Calculated properties

Task: estimate the AMSET (r²SCAN's bands fitted to HSE06's, with spin-orbit coupling) result for orthorhombic KTaN2 (potassium tantalum nitride) (Pna21, No. 33) (temperature: 300, bands: hse06, carriers: holes, doping: 19).
Answer: μp at 300 K from AMSET 29 cm²/Vs, hole mobility μh at 300 K along the second-highest-mobility axis (AMSET) 23 cm²/Vs, ratio of POP to total scattering rate for holes in the pristine crystal at T = 300 K 93 %, Fröhlich scattering rate for holes in the pristine material at 300 K 53.6 per ps, hole drift mobility μ computed using AMSET at a carrier density of 10¹⁹ cm⁻³ and 300 K 23 cm²/Vs and p-type conductivity at p = 10¹⁹ cm⁻³ and 300 K (AMSET) 37 S/cm